Simulation summary

compound & symmetry & theory & energy width ΔE of the hyperbolic window [eV] & absorptive part ε2 of the interband dielectric function averaged from 800 to 2500 nm \\
\hline
LaRhPdGe₂ & P4/nmm & r²SCAN & 0.00 & 34 \\
LaNiAuGa₂ & P4/nmm & r²SCAN & 0.00 & 38 \\
Cu12Ge3Si & P4/mmm & r²SCAN & 0.00 & 26 \\
La₂Ag₄ZnGa₃ & P-4m2 & r²SCAN & 0.00 & 34 \\
SrCu₃Si & Imma & r²SCAN & 0.00 & 30 \\
Sr₂Cu₂Ag & Immm & r²SCAN & 0.00 & 39 \\
LiSr₂PtN₂ & Pmmm & r²SCAN & 1.77 & 0.37 \\
MgPtIn₄ & Cmcm & r²SCAN & 0.00 & 59 \\
La₄Au₅Ge₂ & P2/m & r²SCAN & 0.00 & 32 \\
FePd₂Pt & P4/mmm & r²SCAN & 0.00 & 42 \\
Sr₃CaY₃Te₈ & R-3m & r²SCAN+rVV10 & 0.00 & 0.39 \\
Mg2Pt3In & Cmmm & r²SCAN & 0.00 & 23 \\
BiP & C2/m & r²SCAN+rVV10 & 0.00 & 26 \\
Mg₃AuZn & Imma & r²SCAN & 0.00 & 49 \\
La₆As₃P₂Te & C2/m & r²SCAN+rVV10 & 0.00 & 1.0 \\
SrPtAgGa2 & P4/nmm & r²SCAN & 0.00 & 41 \\